Calculated properties

[r²SCAN + Boltzmann transport] Si-terminated fluorite CoSi2(100) with one adsorbed F atom per cell, 113 Å² surface cell (remark: this method missed its lab check on pure metals; the bare face reconstructs in this cell): diffuse scattering fraction 1 - p (0 for specular scattering) = 0.661, dρ/d(1/t) per surface in the thick-film limit = 10.83 μΩ cm nm, σ_diff per defect = 3.3 Å², increase in ρt over the clean surface, normalized to 1 defect per nm² = 0.54 μΩ cm nm
[r²SCAN + Boltzmann transport] Al-terminated D022 Al3Ti(101) with a flat, clean surface, termination with the outermost layer 0.87 Å above the (Ti) layer beneath it, primitive surface unit cell (remark: this method missed its lab check on pure metals): diffuse scattering fraction 1 - p (0 for specular scattering) = 0.446, (ρ_film − ρ_0)·t/2 for a thick film with two identical surfaces, averaged over current directions = 13.52 μΩ cm nm, resistivity size-effect coefficient per surface, Δρ × t, thick-film limit, transport along [010] = 11.01 μΩ cm nm, resistivity size-effect coefficient per surface, Δρ × t, thick-film limit, transport along [10-1] = 15.99 μΩ cm nm, unrelaxed 1 − p, with p the Fuchs specularity parameter (0 for specular reflection) = 0.448, dρ/d(1/t) per surface in the thick-film limit for specularity parameter p = 0 = 30.28 μΩ cm nm
[LAK + Boltzmann transport] fcc Al(111) surface with one C adatom per surface cell, cell cross-section parallel to the surface: 111 Å² (remark: the same calculation in r2SCAN missed its lab check): diffuse scattering fraction 1 - p (0 for specular scattering) = 0.681, dρ/d(1/t) per surface in the thick-film limit = 6.59 μΩ cm nm, σ_diff per defect = 22.6 Å², increase in ρt over the clean surface, normalized to 1 defect per nm² = 2.18 μΩ cm nm
[PBEsol + Boltzmann transport] C54 TiSi2(001) with 8.3 O atoms per nm², deposited at random and annealed, mean of 2 samples, 157 Å² surface cell, with a the shortest axis and c the longest (remark: the same calculation in r2SCAN missed its lab check on pure metals; the bare face reconstructs in this cell): diffuse scattering fraction 1 - p (0 for specular scattering) = 0.803, (ρ_film − ρ_0)·t/2 for a thick film with two identical surfaces, averaged over current directions = 13.24 μΩ cm nm, resistivity size-effect coefficient per surface, Δρ × t, thick-film limit, transport along [100] = 14.55 μΩ cm nm, resistivity size-effect coefficient per surface, Δρ × t, thick-film limit, transport along [010] = 11.93 μΩ cm nm
[LAK + Boltzmann transport] Pd/Si-terminated Fe2P-type Pd2Si(0001) under a thin melt-quenched SiO2 layer, layer of 39 atoms per nm², mean of 2 samples, cut with its top layer 1.75 Å above the next (Pd/Si) layer, termination variant 1, 145 Å² surface cell (remark: the same calculation in r2SCAN missed its lab check on pure metals; a learned potential made the layer): diffuse scattering fraction 1 - p (0 for specular scattering) = 0.648, dρ/d(1/t) per surface in the thick-film limit = 31.14 μΩ cm nm
[PBEsol + Boltzmann transport] Ir-terminated CsCl-type IrAl(111) with a flat, clean surface, primitive surface cell (remark: the same calculation in r2SCAN missed its lab check on pure metals): diffuse scattering fraction 1 - p (0 for specular scattering) = 0.702, dρ/d(1/t) per surface in the thick-film limit = 28.87 μΩ cm nm, unrelaxed 1 − p, with p the Fuchs specularity parameter (0 for specular reflection) = 0.706, dρ/d(1/t) per surface in the thick-film limit for specularity parameter p = 0 = 41.12 μΩ cm nm
[r²SCAN + Boltzmann transport] hcp Ru(10-10) with a flat, clean surface, cut with its top layer 1.56 Å above the next, primitive surface cell (remark: this method missed its lab check): diffuse scattering fraction 1 - p (0 for specular scattering) = 0.300, (ρ_film − ρ_0)·t/2 for a thick film with two identical surfaces, averaged over current directions = 2.03 μΩ cm nm, resistivity size-effect coefficient per surface, Δρ × t, thick-film limit, transport along [1-210] = 2.45 μΩ cm nm, resistivity size-effect coefficient per surface, Δρ × t, thick-film limit, transport along [0001] = 1.61 μΩ cm nm, unrelaxed 1 − p, with p the Fuchs specularity parameter (0 for specular reflection) = 0.267, dρ/d(1/t) per surface in the thick-film limit for specularity parameter p = 0 = 6.76 μΩ cm nm
[r²SCAN + Boltzmann transport] bcc W(110) with a single Ta adatom per supercell, cell cross-section parallel to the surface: 114 Å² (remark: this method missed its lab check): diffuse scattering fraction 1 - p (0 for specular scattering) = 0.381, (ρ_film − ρ_0)·t/2 for a thick film with two identical surfaces, averaged over current directions = 5.54 μΩ cm nm, resistivity size-effect coefficient per surface, Δρ × t, thick-film limit, transport along [001] = 7.26 μΩ cm nm, resistivity size-effect coefficient per surface, Δρ × t, thick-film limit, transport along [1-10] = 3.84 μΩ cm nm, σ_diff per defect = 38.7 Å², increase in ρt over the clean surface, normalized to 1 defect per nm² = 5.63 μΩ cm nm
[LAK + Boltzmann transport] Al-terminated CsCl-type NiAl(100) with 7.6 C atoms per nm², deposited at random and annealed, averaged over 2 independent structures, in-plane cell area 131 Å² (remark: the same calculation in r2SCAN missed its lab check on pure metals): diffuse scattering fraction 1 - p (0 for specular scattering) = 0.844, dρ/d(1/t) per surface in the thick-film limit = 9.52 μΩ cm nm
[LAK + Boltzmann transport] IrAl(110) (CsCl structure) capped with a thin layer of melt-quenched Ta, layer with 26 atoms nm⁻², mean of 2 structures, cell cross-section 101 Å² (remark: the same calculation in r2SCAN missed its lab check on pure metals; a learned potential made the layer; so thin a layer can crystallize, which makes the result depend on the cell; a wider cell would probably scatter more): diffuse scattering fraction 1 - p (0 for specular scattering) = 0.434, (ρ_film − ρ_0)·t/2 for a thick film with two identical surfaces, averaged over current directions = 21.18 μΩ cm nm, resistivity size-effect coefficient per surface, Δρ × t, thick-film limit, transport along [001] = 11.92 μΩ cm nm, resistivity size-effect coefficient per surface, Δρ × t, thick-film limit, transport along [1-10] = 30.73 μΩ cm nm
[r²SCAN + Boltzmann transport] CsCl-type NiAl(110) with a thin melt-quenched SiO2 cap, layer with 39 atoms nm⁻², mean of 2 structures, cell cross-section 93 Å² (remark: this method missed its lab check on pure metals; a learned potential made the layer): diffuse scattering fraction 1 - p (0 for specular scattering) = 0.606, (ρ_film − ρ_0)·t/2 for a thick film with two identical surfaces, averaged over current directions = 8.40 μΩ cm nm, resistivity size-effect coefficient per surface, Δρ × t, thick-film limit, transport along [001] = 6.45 μΩ cm nm, resistivity size-effect coefficient per surface, Δρ × t, thick-film limit, transport along [1-10] = 10.35 μΩ cm nm
[LAK + Boltzmann transport] Ni-terminated δ-Ni2Si(100) with a flat, clean surface, cut with its top layer 0.63 Å above the next (Ni) layer, termination variant 1, primitive surface cell (remark: the same calculation in r2SCAN missed its lab check on pure metals): diffuse scattering fraction 1 - p (0 for specular scattering) = 0.515, (ρ_film − ρ_0)·t/2 for a thick film with two identical surfaces, averaged over current directions = 11.35 μΩ cm nm, resistivity size-effect coefficient per surface, Δρ × t, thick-film limit, transport along [010] = 10.74 μΩ cm nm, resistivity size-effect coefficient per surface, Δρ × t, thick-film limit, transport along [001] = 12.00 μΩ cm nm, unrelaxed 1 − p, with p the Fuchs specularity parameter (0 for specular reflection) = 0.498, dρ/d(1/t) per surface in the thick-film limit for specularity parameter p = 0 = 22.04 μΩ cm nm